[evGW0@r²SCAN] NaAgTa2N4 (#1): theoretical band gap E_g = 2.66 eV
[PET-MAD-S 1.6 (machine-learned potential)] CsAsH (#12): volume per atom = 29.3 Å³ per atom
[DFT-PBEsol] Ag2PdAu9 (#12) (remark: doubtful: the k-mesh, or the interpolation on it, may be too coarse): lattice constant a = 14.08 Å, lattice parameter b = 5.687 Å
[HSE06+D3(BJ)] Sr2SI2 (P-3m1): theoretical band gap E_g = 3.86 eV
[MACE-MPA-0 (machine-learned potential)] Mo4CuGeC2 (#187) (remark: without LO-TO splitting): highest phonon wavenumber at q = 0 (without LO–TO splitting) = 396 cm^-1
[PET-MAD-S 1.6 (machine-learned potential)] Li2HgSnS2Te2 (#5) (remark: without LO-TO splitting): highest phonon wavenumber at q = 0 (without LO–TO splitting) = 389 cm^-1
[DFT (r2SCAN)] Cd2OSe (#122), at 4 GPa: theoretical band gap E_g = 0.35 eV
[DFT-PBEsol] RbZn4As3 (#123), +1% biaxial strain in the (001) plane, other dimensions held: average nearest-neighbor distance ⟨d_NN⟩ = 2.658 Å, minimum first-shell distance around As = 2.497 Å, longest As bond length in the first coordination shell = 2.634 Å
[DD-PBE0] Sb2Si3S9 (P63/m): theoretical band gap E_g = 2.87 eV
[vdW-DF2] LaY3Hf4O14 (#166), -0.5% biaxial strain in the (0001) plane: CBM effective mass = 0.69 m₀
[DFT (r2SCAN)] CdHg3STe3 (Amm2): D_calc = 7.087 g/cc, average nearest-neighbor distance ⟨d_NN⟩ = 2.708 Å, lattice constant a = 4.542 Å, lattice parameter b = 9.098 Å, c-axis length = 12.80 Å, ⟨d⟩ from the Cd site to its 4 NNs = 2.793 Å
[hybrid DFT (HSE06)] Ba2CdSeO6 (#225): formation energy per atom = -1.78 eV per atom
[hybrid DFT (HSE06)] LiAlSiGeO6 (P2), -0.5% biaxial strain in the (010) plane: lattice constant a = 5.280 Å, lattice parameter b = 5.653 Å, c-axis length = 5.317 Å, D_calc = 2.776 g/cc, average nearest-neighbor distance ⟨d_NN⟩ = 1.694 Å, minimum first-shell distance around Li = 1.965 Å
[DFT (r2SCAN)] Zn2MnO3 (P-3m1): formation energy per atom = -1.67 eV per atom
[DFT (r2SCAN)] B2 CoSi, -1.5% biaxial strain in the (001) plane: volume per atom = 10.4 Å³ per atom
[DFT-PBEsol] In2TeSe (Fmmm), -1.5% biaxial strain in the (010) plane: energy difference ΔE with respect to the unstrained lattice = 3.040 meV per atom, average in-plane stress (tensile positive) = -1.068 GPa